Ge5Pb2Si5 (No. 2) (2:2 superlattice) was studied in DFT (PBEsol), where its formation enthalpy equals 0.17 eV per atom.